Calculated properties

crystal	space group	system	method	frequency below which heat is carried in 100 nm grains (50%) [cm-1]	frequency below which heat is carried in 100 nm grains (90%) [cm-1]
GaScBa$_2$O$_5$	Imma, No. 74	at T = 300 K	r²SCAN	71	342
double perovskite TaInCa$_2$O$_6$	-	at T = 300 K	r²SCAN	79	273
Ga$_2$MgGeO$_6$	C2/c, No. 15	at T = 300 K	r²SCAN	63	234
NpHg$_2$O$_4$	P$\bar{1}$, No. 2	at T = 300 K	r2SCAN+rVV10	60	349
PtCu$_2$Y$_2$SrBa$_2$O$_{10}$	C2/m, No. 12	at T = 300 K	r²SCAN	76	305
AlRhFeTi	F$\bar{4}$3m, No. 216	at T = 300 K	r²SCAN	154	279
Sr$_2$S$_2$O$_7$	Cm, No. 8	at T = 300 K	r²SCAN	50	134
MnAlCr2Se6	No. 146	600 K	r²SCAN	61	122
AlCu$_2$BS$_4$	I$\bar{4}$, No. 82	at T = 300 K	r²SCAN	58	116
VHfBr$_6$	P$\bar{3}$1m, No. 162	at T = 300 K	r2SCAN+U+rVV10	36	102
LaAgMgTe3	P21/m	at 300 K	r2SCAN+rVV10	37	106
Ti$_4$FeMgO$_{10}$	Amm2, No. 38	at T = 600 K	r2SCAN+U	88	377
perovskite HfSrS$_3$	-	at T = 600 K	r²SCAN	49	129
NbS$_2$F$_2$	P$\bar{1}$, No. 2	at T = 300 K	r2SCAN+rVV10	75	168
cubic WNa$_2$O$_4$	-	at T = 300 K	r²SCAN	62	338
BeHg$_3$S$_4$	I$\bar{4}$2m, No. 121	at T = 300 K	r²SCAN	37	225
AuCuS$_4$	P2/c, No. 13	at T = 600 K	r²SCAN	48	83
LaSF	P63/mmc	at 600 K	r²SCAN	91	181
NbGdO$_4$	P2/c, No. 13	at T = 300 K	r²SCAN	88	347
half-Heusler CoHfSb	F$\bar{4}$3m, No. 216	at T = 300 K	r²SCAN	99	173
TiF$_4$	C2/c, No. 15	at T = 300 K	r2SCAN+rVV10	58	372
AgIn5Se4S4	P-42m	at 300 K	r2SCAN+rVV10	39	81
As$_2$SeS$_2$	P2$_1$/c, No. 14	at T = 300 K	r2SCAN+rVV10	37	142
InGa3N4	P3m1	at 600 K	r²SCAN	147	227